CoGeMn [P4/nmm] by r2SCAN with spin–orbit coupling → magnetic anisotropy constant -0.24 MJ/m³, magnetic anisotropy energy -0.062 meV per magnetic atom
TiZnAl [Imma] by r2SCAN with spin–orbit coupling → magnetic anisotropy constant 0.017 MJ/m³, magnetic anisotropy energy 0.0048 meV per magnetic atom
CaCo₂GeN [Cmcm] by r2SCAN with spin–orbit coupling → magnetic anisotropy constant 0.072 MJ/m³, magnetic anisotropy energy 0.015 meV per magnetic atom
CrGa₂N₂V₃ [P3m1] by r2SCAN with spin–orbit coupling → magnetic anisotropy constant 0.15 MJ/m³, magnetic anisotropy energy 0.028 meV per magnetic atom
Fe₃GeZr₂ [P6₃/mmc] by r2SCAN with spin–orbit coupling → magnetic anisotropy constant -0.32 MJ/m³, magnetic anisotropy energy -0.061 meV per magnetic atom
CoMo₃Zr₂ [R-3m] by r2SCAN with spin–orbit coupling → magnetic anisotropy constant 0.19 MJ/m³
Pd₃Pt₅ [P4/mmm] by r2SCAN with spin–orbit coupling → magnetic anisotropy constant 0.99 MJ/m³, magnetic anisotropy energy 0.093 meV per magnetic atom
Fe2Co3Ga [P-3m1] by r2SCAN with spin–orbit coupling → magnetic anisotropy constant -0.0002 MJ/m³, magnetic anisotropy energy 0.00 meV per magnetic atom